{"formula": "tantalum", "sg": "Im-3m, #229", "case": "interstitial Ni diffusion", "xc": "r2SCAN meta-GGA", "remark": "not checked against measurements", "solution energy at the highest saddle (against bulk Ni) [eV]": 2.48}
{"formula": "Zr", "sg": "P63/mmc", "case": "Ru migration by the interstitial mechanism", "xc": "PBEsol on r²SCAN geometries", "remark": "not checked against measurements", "solution energy at the highest saddle (against bulk Ru) [eV]": 1.12}
{"formula": "titanium diboride", "sg": "P6/mmm, #191", "case": "interstitial Co diffusion", "xc": "PBEsol on r²SCAN geometries", "remark": "not checked against measurements; may not be converged with the cell's size", "solution energy at the highest saddle (against bulk Co) [eV]": 7.12}
{"formula": "hafnium", "sg": "P63/mmc, #194", "case": "interstitial Ru diffusion", "xc": "RPBE on r²SCAN geometries", "remark": "not checked against measurements; a lower path may be missing", "solution energy at the highest saddle (against bulk Ru) [eV]": 1.84}